DFT results

When the gas-phase silylation VCl4 + SiH2Cl2 → V(SiHCl2)Cl3 + HCl is calculated with PBE0-D3(BJ)//ωB97X-D3(BJ) (remark: not checked against measurements; spin-contaminated), the enthalpic barrier at 298 K from infinitely separated reactants along the doublet reaction path is 139.9 kJ mol⁻¹.